formula  system  method  length of the shortest adsorbate-to-surface O-Pt bond [Å]
O<sub>2</sub> on O-precovered Pt(111) (quarter monolayer, fcc hollows, 2×2 periodicity)  non-dissociative adsorption, θ = 0.94 nm⁻²  rev-vdW-DF2  2.09